Computed values

With r2SCAN, we obtain for RhPdIn$_{2}$ in P4/mmm a density of states within about 0.4 eV of the Fermi energy of 0.426 states/eV per atom.
With LDA, we obtain for aluminum substituting for silicon (Al$_{Si}$) in NiSi in Pmmn (25% Al substitution) a density of states within about 0.4 eV of the Fermi energy of 0.204 states/eV per atom.
With MGGAC, we obtain for Re substituting for Mn in B2 MnPd in Pm-3m (1 in 16) a density of states within about 0.4 eV of the Fermi energy of 0.506 states/eV per atom, a spin polarisation near the Fermi level of 3.26 % and a highest spin moment of any atom of 4.278 μ_B.
Calculations on Hf substituting for Ti in Ti2InS in R-3m (1 in 14) with vdW-DF3-opt2 yield a density of states within about 0.4 eV of the Fermi energy of 0.825 states/eV per atom.
With r2SCAN-L, we obtain for HfNbAg$_{2}$Ge$_{4}$ in Imma a density of states within about 0.4 eV of the Fermi energy of 0.254 states/eV per atom.
Calculations on hafnium at a substitutional site (Hf$_{Co}$) in face-centered cubic Co (6.25% Hf substitution) with r2SCAN yield a density of states within about 0.4 eV of the Fermi energy of 0.730 states/eV per atom, a spin polarisation near the Fermi level of -64.14 %, a net spin magnetic moment per cell of 25.86 μ_B and a highest spin moment of any atom of 2.026 μ_B.
Calculations on vanadium substituting for platinum in fluorite-type PtSn$_{2}$ in Fm$\bar{3}$m (1 of 8 replaced) with revTPSS yield a density of states within about 0.4 eV of the Fermi energy of 0.383 states/eV per atom, a spin polarisation near the Fermi level of 8.13 %, a net spin magnetic moment per cell of 2.251 μ_B and a highest spin moment of any atom of 1.754 μ_B.
Calculations on neutral magnesium on the silicon site (Mg$_{Si}$) (4-fold site) in Ba$_{2}$MgAu$_{4}$Si$_{3}$ in P$\bar{4}$m2 (40-atom supercell) with PBEsol yield a density of states within about 0.4 eV of the Fermi energy of 0.452 states/eV per atom.
Calculations on a neutral vanadium interstitial in KVS$_{2}$O$_{8}$ in C2/m (36-atom supercell) with PBEsol yield a density of states within about 0.4 eV of the Fermi energy of 0.267 states/eV per atom, a spin polarisation near the Fermi level of 99.99 %, a net spin magnetic moment per cell of 11 μ_B and a highest spin moment of any atom of 2.303 μ_B.
With r2SCAN, we obtain for Hf$_{2}$MnNi$_{9}$ in P4/mmm a density of states within about 0.4 eV of the Fermi energy of 0.472 states/eV per atom, a spin polarisation near the Fermi level of -27.11 % and a highest spin moment of any atom of 3.813 μ_B.
Calculations on a neutral Ir-on-Ni antisite in W2Ir9Ni in P4/mmm (48-atom cell) with HSE06 yield a density of states within about 0.4 eV of the Fermi energy of 0.460 states/eV per atom.
With PBEsol, we obtain for copper substituting for iron (Cu$_{Fe}$) in Fe$_{3}$Ge in Pm$\bar{3}$m (1 of 24 replaced) a density of states within about 0.4 eV of the Fermi energy of 0.922 states/eV per atom, a spin polarisation near the Fermi level of -51.63 %, a net spin magnetic moment per cell of 46.99 μ_B and a highest spin moment of any atom of 2.130 μ_B.